DFT results

Calculations on MoO2Cl2 adsorbed on a full inhibitor layer of phenylphosphonic acid (bound by PhPO3H2 + OH* → PC6H6O3* + H2O; 3.4 per nm²), less one molecule per cell, on a-SiO2 (4.1 OH/nm²) (1.45 nm² periodic slab model) with rev-vdW-DF2//r2SCAN+rVV10 (remark: not checked against measurements; one patch of a glass that a learned potential made; the slab has a lower form) yield an adsorption energy of the intact molecule, negative when bound of -1.17 eV.